* cubic diamond (C), interstitial hydrogen complexed with a monovacancy, charge -2, spin 1/2, about Cs symmetry, nucleus: C with 4 C at 1.48 to 1.55 Å, 1.48 Å from the atom with the most spin, mean of 2 alike, the lower in isotropic coupling's size of 2 such: r²SCAN on HSE06 geometries (remark: in a test radical the isotropic part was over 25% off the all-electron value) ¹³C Fermi contact term a -14.7 MHz, ¹³C anisotropic hyperfine parameter b (A∥ = a + 2b) 0.94 MHz
* 4H-SiC, boron dopant on a silicon site, 4H polytype, charge 0, spin 1/2, on the hexagonal site of Si, about Cs symmetry, nucleus: C with 1 B at 1.66 Å and 3 Si at 1.90 to 1.92 Å, 3.14 Å from the atom with the most spin: DD-PBE0 on HSE06 geometries ¹³C Fermi contact term a 6.74 MHz, ¹³C anisotropic hyperfine parameter b (A∥ = a + 2b) 3.88 MHz, atomic spin population (Voronoi partitioning) 0.034 electrons
* alpha-quartz SiO2 [P3221], C on O's site next to Sn on Si's site, charge +1, spin 1/2, about C1 symmetry, nucleus: C with 2 O at 1.36 to 1.42 Å and 1 Si at 1.97 Å, part of the defect and with the most spin: DD-PBE0 on HSE06 geometries (remark: this charge is never the stable one) ¹³C Fermi contact term a 223 MHz, ¹³C anisotropic hyperfine parameter b (A∥ = a + 2b) 79.5 MHz, atomic spin population (Voronoi partitioning) 0.746 electrons
* sinoite (Si₂N₂O), oxygen vacancy complexed with a carbon dopant on a nitrogen site, charge 0, spin 1/2, about C1 symmetry, nucleus: C with 3 Si at 1.81 to 1.84 Å, part of the defect and with the most spin: r²SCAN on HSE06 geometries (remark: in a test radical the isotropic part was over 25% off the all-electron value) ¹³C Fermi contact term a 107 MHz, ¹³C anisotropic hyperfine parameter b (A∥ = a + 2b) 65.9 MHz
* beta-Si₃N₄ [P6₃/m, #176], nitrogen vacancy complexed with a carbon dopant on a nitrogen site, charge -1, spin 1/2, on the N site with 3 Si at a mean 1.73 Å and the N site with 3 Si at a mean 1.74 Å, about Cs symmetry, nucleus: C with 3 Si at 1.78 Å, part of the defect, 2.87 Å from the atom with the most spin: DD-PBE0 on HSE06 geometries ¹³C Fermi contact term a -1.38 MHz, ¹³C anisotropic hyperfine parameter b (A∥ = a + 2b) 0.80 MHz, atomic spin population (Voronoi partitioning) 0.007 electrons